Calculated properties

According to isotropic Eliashberg theory in PBEsol, HfTi2TaN4 in I4/mmm has an isotropic Eliashberg T_c of 18.6 K.
According to Eliashberg theory (on r2SCAN's linear response, with PBEsol's spin-orbit correction), tetragonal V5WSi2 in No. 115 (spin-orbit: if heavy) has an isotropic Eliashberg T_c of 12.8 K, a r2SCAN superconducting critical temperature from the anisotropic Eliashberg equations with any spin–orbit coupling (SOC) correction applied of 15.0 K, a λ of 0.86, a logarithmic average phonon frequency ω_log in r2SCAN, including any spin-orbit correction of 25.4 meV, a linear specific heat coefficient γ_el (r2SCAN, incl. any SOC correction) of 41.98 mJ/(mol K²) and an intrinsic London penetration depth from r²SCAN, with any correction for spin-orbit coupling of 93 nm.
At the isotropic Eliashberg theory in PBEsol level, hexagonal Ti2MoC2N in No. 194 shows an isotropic Eliashberg T_c of 13.7 K.
According to isotropic Eliashberg theory in r2SCAN, orthorhombic PdH in No. 55 has an isotropic Eliashberg T_c of 0.1 K. Experimentally, PdH (NaCl type, Fm-3m) has a superconducting temperature of 9 K (approximate value).
At the Eliashberg theory (on r2SCAN's linear response, with PBEsol's spin-orbit correction) level, In6Te5 in R-3m (spin-orbit: if heavy) shows an isotropic Eliashberg T_c of 2.4 K, a r2SCAN superconducting critical temperature from the anisotropic Eliashberg equations with any spin–orbit coupling (SOC) correction applied of 2.4 K, a λ of 0.75, a logarithmic average phonon frequency ω_log in r2SCAN, including any spin-orbit correction of 6.9 meV, a linear specific heat coefficient γ_el (r2SCAN, incl. any SOC correction) of 15.07 mJ/(mol K²) and an intrinsic London penetration depth from r²SCAN, with any correction for spin-orbit coupling of 99 nm.
According to isotropic Eliashberg theory in r2SCAN, tetragonal ScNb4C4H in No. 87 (spin-orbit: if heavy) has an isotropic Eliashberg T_c of 12.9 K.
At the Eliashberg theory (on r2SCAN's linear response, with PBEsol's spin-orbit correction) level, HfTi2Nb4Mo in R-3m (spin-orbit: if heavy) shows an isotropic Eliashberg T_c of 15.8 K, a r2SCAN superconducting critical temperature from the anisotropic Eliashberg equations with any spin–orbit coupling (SOC) correction applied of 16.4 K, a λ of 1.27, a logarithmic average phonon frequency ω_log in r2SCAN, including any spin-orbit correction of 15.3 meV, a linear specific heat coefficient γ_el (r2SCAN, incl. any SOC correction) of 60.58 mJ/(mol K²) and an intrinsic London penetration depth from r²SCAN, with any correction for spin-orbit coupling of 72 nm.
According to isotropic Eliashberg theory in r2SCAN, monoclinic TaNb4C4N in No. 12 has an isotropic Eliashberg T_c of 17.5 K.
According to isotropic Eliashberg theory in r2SCAN, tetragonal MgInSe2 in No. 123 has an isotropic Eliashberg T_c of 3.0 K.
According to isotropic Eliashberg theory in r2SCAN, rhombohedral Ti4N3 in No. 166 has an isotropic Eliashberg T_c of 2.7 K.
At the isotropic Eliashberg theory in PBEsol level, hexagonal NbC8 in No. 191 shows an isotropic Eliashberg T_c of 2.2 K.
According to isotropic Eliashberg theory in r2SCAN, hexagonal InTi3N2 in No. 194 has an isotropic Eliashberg T_c of 7.5 K.
According to isotropic Eliashberg theory in r2SCAN, cubic NbTc2Ge in No. 225 has an isotropic Eliashberg T_c of 0.0 K.
According to isotropic Eliashberg theory in r2SCAN, TiV3C4 in R-3m (spin-orbit: if heavy) has an isotropic Eliashberg T_c of 15.2 K.
According to isotropic Eliashberg theory in r2SCAN, Mg2B2O in R-3m (spin-orbit: if heavy) has an isotropic Eliashberg T_c of 13.2 K.
According to isotropic Eliashberg theory in r2SCAN, Zn3InO4 in I-42m (spin-orbit: if heavy) has an isotropic Eliashberg T_c of 1.3 K.